DFT results

With r²SCAN+rVV10 with HSE06 band edges, we obtain for the CaO(100)/SrY2O4(001) heterointerface a valence band step from SrY2O4 to CaO of 0.314 eV and a conduction band step from SrY2O4 to CaO of 0.325 eV.
With r²SCAN+rVV10 with HSE06 band edges, we obtain for the BiNbO4(010)/MgB9N(0001) heterointerface a valence band step from MgB9N to BiNbO4 of -2.34 eV and a conduction band step from MgB9N to BiNbO4 of -0.549 eV.